O vacancy with added 2 F near the interface of SiO2 on Si0.5Ge0.5(001) strained to Si, in the Si0.5Ge0.5, 0.3 Å away from interface 1; r2SCAN (remark: one site in one model; shallow levels aren't counted); lowest-energy charge state over the entire Si0.5Ge0.5 bandgap 0.00 e